Simulation summary

Within r2SCAN ΔSCF on r2SCAN+rVV10 geometries, a surface Al atom (bonded to 3 N, and to F of the adsorbate; level with the adsorbate-free surface's top heavy atom; one of 2 alike) beside reacted XeF2 (split into Xe (on Al) and 2 × F (on Al)) on bare AlN (10-10) substrate (surface coverage 1.08 nm⁻²) (remark: its lab check passed, but had no case like this; its calibration, in a metal, may not carry over; other products may be lower; less sure, as electrons probably drifted into a level that the hole pulls down) is found to have an Al 2p3/2 binding energy (referenced to the vacuum level of the adsorbate-free surface, calibrated to one measured line) of 78.09 eV. Within RPBE ΔSCF on r2SCAN+rVV10 geometries, a surface Al atom (bonded to 6 Al, and to 2 O of the adsorbate; 0.4 Å above the adsorbate-free surface's top heavy atom) beside reacted H2O2 (split into H2O (on Al) and O (on Al)) on clean Al(111) surface (surface coverage 0.91 nm⁻²) (remark: its lab check passed, but had no case like this; other products may be lower) is found to have a BE(Al 2p3/2) relative to the Fermi edge with single-line experimental calibration of 73.65 eV and an aluminum 2p3/2 core-electron binding energy shift (ΔCEBE) from the same level in the substrate of 1.00 eV.